First-principles data

| formula | symmetry | theory | energy of formation [eV/atom] |
|---|---|---|---|
| CuSH | P2_1 | r2SCAN+rVV10 | -0.17 |
| intermetallic CaScNi2Ga | Imm2 | r2SCAN | -0.41 |
| potassium thallium actinium oxide (K3TlAc2O6) | C2/m | r2SCAN | -2.20 |
| intermetallic La3Ni3Ga2 | Cmcm | r2SCAN | -0.47 |